{"formula": "Cs3BiTe3", "sg": "Pnma", "xc": "Boltzmann equation in r2SCAN+rVV10", "off-diagonal share of the lattice thermal conductivity at 300 K from r2SCAN Boltzmann transport [%]": 35.00, "max/min LTC anisotropy at 300 K (DFT-r2SCAN + BTE)": 1.24, "300 K lattice thermal conductivity (LTC) in the lowest-κ direction from r2SCAN Boltzmann transport calculations [W/m·K]": 0.22, "mean phonon Γ/ω at 300 K (r2SCAN BTE) [%]": 6.00, "isotropically averaged lattice contribution to the thermal conductivity at 300 K (vdW-corrected r2SCAN) [W/m·K]": 0.24}
{"formula": "half-Heusler NiSnTi", "sg": "F4̄3m, no. 216", "xc": "Boltzmann equation in r2SCAN", "off-diagonal share of the lattice thermal conductivity at 300 K from r2SCAN Boltzmann transport [%]": 0.48, "max/min LTC anisotropy at 300 K (DFT-r2SCAN + BTE)": 1.00, "300 K lattice thermal conductivity (LTC) in the lowest-κ direction from r2SCAN Boltzmann transport calculations [W/m·K]": 17.69, "mean phonon Γ/ω at 300 K (r2SCAN BTE) [%]": 0.57, "average lattice thermal conductivity at 300 K (r2SCAN) [W/m·K]": 17.69, "measured": "thermal conductivity = 7 W/(m K) (half-Heusler, 298 K, as cast, total)"}
{"formula": "BO₃Rh", "sg": "P6₃22, no. 182", "xc": "Boltzmann equation in r2SCAN", "off-diagonal share of the lattice thermal conductivity at 300 K from r2SCAN Boltzmann transport [%]": 0.00, "max/min LTC anisotropy at 300 K (DFT-r2SCAN + BTE)": 1.04, "300 K lattice thermal conductivity (LTC) in the lowest-κ direction from r2SCAN Boltzmann transport calculations [W/m·K]": 44.65, "mean phonon Γ/ω at 300 K (r2SCAN BTE) [%]": 0.60, "Tr(κL)/3 at 300 K from DFT (r2SCAN) and the Boltzmann transport equation [W/m·K]": 45.30}
{"formula": "AuAlSnTe4", "sg": "P2/m", "xc": "Boltzmann equation in r2SCAN+rVV10", "off-diagonal share of the lattice thermal conductivity at 300 K from r2SCAN Boltzmann transport [%]": 14.34, "mean phonon Γ/ω at 300 K (r2SCAN BTE) [%]": 6.42}
{"formula": "La3GaO6", "sg": "Cmc21", "xc": "Boltzmann equation in r2SCAN", "off-diagonal share of the lattice thermal conductivity at 300 K from r2SCAN Boltzmann transport [%]": 11.48, "max/min LTC anisotropy at 300 K (DFT-r2SCAN + BTE)": 1.65, "300 K lattice thermal conductivity (LTC) in the lowest-κ direction from r2SCAN Boltzmann transport calculations [W/m·K]": 2.54, "mean phonon Γ/ω at 300 K (r2SCAN BTE) [%]": 2.58, "average lattice thermal conductivity at 300 K (r2SCAN) [W/m·K]": 3.2}
{"formula": "CsGaP2", "sg": "P212121", "xc": "Boltzmann equation in r2SCAN", "off-diagonal share of the lattice thermal conductivity at 300 K from r2SCAN Boltzmann transport [%]": 4.18, "max/min LTC anisotropy at 300 K (DFT-r2SCAN + BTE)": 2.96, "300 K lattice thermal conductivity (LTC) in the lowest-κ direction from r2SCAN Boltzmann transport calculations [W/m·K]": 0.63, "mean phonon Γ/ω at 300 K (r2SCAN BTE) [%]": 1.50, "Tr(κL)/3 at 300 K from DFT (r2SCAN) and the Boltzmann transport equation [W/m·K]": 1.43}
{"formula": "zircon GdO₄V", "xc": "Boltzmann equation in r2SCAN", "off-diagonal share of the lattice thermal conductivity at 300 K from r2SCAN Boltzmann transport [%]": 4.35, "mean phonon Γ/ω at 300 K (r2SCAN BTE) [%]": 1.96}
{"formula": "Bi3Al5O12", "sg": "Ia-3d", "xc": "Boltzmann equation in r2SCAN", "off-diagonal share of the lattice thermal conductivity at 300 K from r2SCAN Boltzmann transport [%]": 50.23, "max/min LTC anisotropy at 300 K (DFT-r2SCAN + BTE)": 1.00, "300 K lattice thermal conductivity (LTC) in the lowest-κ direction from r2SCAN Boltzmann transport calculations [W/m·K]": 2.19, "mean phonon Γ/ω at 300 K (r2SCAN BTE) [%]": 3.60, "average lattice thermal conductivity at 300 K (r2SCAN) [W/m·K]": 2.2}